First-principles data

PBEsol on r²SCAN+rVV10 geometries gives the 8-cation-layer α-Al₂O₃(011̄2) slab (corundum, R3̄c) in vacuum (indexed with a = 4.8 Å, b = 4.8 Å, c = 13.0 Å, coverage of 1 H₂O per 24 Å² on each surface) (remark: not checked against measurements; sensitive to the arrangement of H) a magnitude of the difference between its faces' vacuum levels of 0.01 eV.